LDA on r2SCAN+rVV10 geometries predicts that Si on the Al site at the 180° domain boundary on the (21-30) plane in wurtzite AlN (an IDB* with a kink every 2½ cells, whose step moves those kinks, charge +1, one defect per 82 Å² of wall) (remark: not checked against measurements; uncorrected for its images' field, which can attract the wall) has a ΔE‡ of the domain-wall step through the defect, easier direction of 1.520 eV, a domain-wall step barrier through the defect, harder direction of 1.521 eV, a ΔE_barrier for the DW to pass the defect, overall, easier direction of 1.526 eV and a largest overall uphill energy for the domain wall to get past the defect, harder of the two directions of 1.590 eV. r2SCAN+rVV10 gives a free-standing (0001) film of 5 cation layers cut from layered hexagonal (P63/mmc) ZnO (indexed on a 3.4 × 3.4 × 4.4 Å cell, bare) (remark: not checked against measurements; the k-mesh can miss a band edge) a mean electron affinity χ of the two faces, referenced to the bulk conduction band minimum of 4.27 eV. r2SCAN on r2SCAN+rVV10 geometries gives one Ar atom in amorphous carbon hydrogenated to 36 at.% H (model composition C96H54) (at one cell's bottleneck, centred 1.46 Å from the nearest atom of the undisturbed glass, closest contact Ar to H 1.93 Å) (remark: not checked against measurements; the glass is a bond-switching model) a gas permeation barrier, taken as the maximum insertion energy along the easiest path through the glass with respect to the free gas of 3.27 eV and a diffusion barrier (highest point on the lowest-barrier path through the glass, relative to the lowest-energy site) of 3.32 eV. LAK on r2SCAN geometries predicts that an H atom (neighbours Zn at 1.62 Å (which has 3 O), Zn at 1.75 Å (4 O); nearest O at 2.34 and 2.60 Å) at interstitial H (charge -1; as H on metal; nearest metals Zn at 1.6 Å, Zn at 1.8 Å, Ga at 2.6 Å, Zn at 2.7 Å and In at 3.2 Å) in amorphous InGaZnO4 (remark: such values missed their lab check, which had only other elements; a learned potential made the glass; usually not the lowest form at this charge) has a NQCC C_Q for ²H of 0.066 MHz and an asymmetry parameter η of the electric field gradient tensor of 0.36.